DFT results

We ran DFT (LDA) on Si₂CGe (P4̄m2) (+2% (001) biaxial strain) and found that its V/N is 15 Å³/atom.
We ran GLLB-SC on HfGe₂N₄ (Pm) and found that its calculated electronic band gap is 2.6 eV.
We ran DFT-PBE on CdHgZn₂S₄ (P3m1) (-2% (0001) biaxial strain) (remark: doubtful) and found that its ε_s is 12.
When Al₄B₃P₇ (Cm) (-0.5% (001) biaxial strain) is calculated with PET-OMAD-S+D3(BJ) (machine-learned potential), the V/N is 16 Å³/atom.
We ran DFT-PBE on HfGe₃Si₂N₈ (Pm) (remark: doubtful) and found that its hole eff. mass (directional harmonic avg.) is 1.477 m₀.
When GeSnO4 (P-4m2) is calculated with GW (G0W0@PBE), the calculated direct gap E_g,dir is 1.730 eV.
When Ba₃ZrTi₂O₉ (P4/mmm) is calculated with PBE0, the calculated direct gap E_g,dir is 4.017 eV.
We ran DFT (LDA) on BaMnS₃ (P6₃/mmc) (remark: doubtful) and found that its density of states within about 0.2 eV of the Fermi energy is 0.213 states/eV per atom and its spin polarization around the Fermi energy is -21.83 %.